{"formula": "Mo4SiP", "sg": "P4/mcc", "xc": "GGA-PBEsol", "ωln [meV]": 20.6, "London penetration depth λL in the clean limit [nm]": 55, "clean-limit coherence length [nm]": 87, "superconducting gap variation over the Fermi surface [%]": 42, "λ⟨ω²⟩ [meV²]": 359}
{"formula": "B2 YZn", "sg": "Pm-3m", "xc": "GGA-PBEsol", "ωln [meV]": 12.1, "London penetration depth λL in the clean limit [nm]": 62, "clean-limit coherence length [nm]": 66, "superconducting gap variation over the Fermi surface [%]": 63, "λ⟨ω²⟩ [meV²]": 146}
{"formula": "LiRh2Ge", "sg": "Fm-3m", "xc": "GGA-PBEsol", "ωln [meV]": 19.6, "λ⟨ω²⟩ [meV²]": 72}
{"formula": "Pd5GaBi", "sg": "P4/mmm", "xc": "GGA-PBEsol", "ωln [meV]": 10.8, "λ⟨ω²⟩ [meV²]": 26}
{"formula": "PdPtPo2", "sg": "P-3m1", "xc": "GGA-PBEsol", "ωln [meV]": 8.6, "London penetration depth λL in the clean limit [nm]": 38, "clean-limit coherence length [nm]": 631, "superconducting gap variation over the Fermi surface [%]": 44, "λ⟨ω²⟩ [meV²]": 56}
{"formula": "La2Cu2Cd", "sg": "P4/mbm", "xc": "GGA-PBEsol", "ωln [meV]": 8.7, "London penetration depth λL in the clean limit [nm]": 70, "clean-limit coherence length [nm]": 125, "superconducting gap variation over the Fermi surface [%]": 25, "λ⟨ω²⟩ [meV²]": 73}
{"formula": "LiAlB4", "sg": "P6/mmm", "xc": "r²SCAN", "ωln [meV]": 62.2, "clean-limit London penetration depth (r2SCAN) [nm]": 38, "coherence length ξ of the defect-free superconductor calculated with the r2SCAN functional [nm]": 55, "superconducting gap variation over the Fermi surface (r2SCAN) [%]": 131, "λep⟨(ħω)²⟩ with the r²SCAN functional [meV²]": 3275}
{"formula": "LuTe3", "sg": "Cmcm", "xc": "GGA-PBEsol", "ωln [meV]": 11.9, "λ⟨ω²⟩ [meV²]": 61}